Calculated properties

Formula & Case & Method & Remark & Core-level O 1s binding energy (from the vacuum level of the adsorbate-free surface, calibrated to one measured line) [eV] & Core-level O 1s binding-energy shift (relative to the substrate's own line) [eV] \\
\hline
bare monoclinic HfO2(001) & surface O atom (bonded to 2 Hf, and to Si of the adsorbate; 0.2 Å below the adsorbate-free surface's top heavy atom; one of 2 alike) beside intact adsorbed SiCl4, coverage 0.95 per nm² & HSE06 ΔSCF on r2SCAN+rVV10 geometries & its lab check passed, but had no case like this; the surface is metastable, as it has a lower form; at best metastable, as a reacted form is lower & 535.75 & -0.29 \\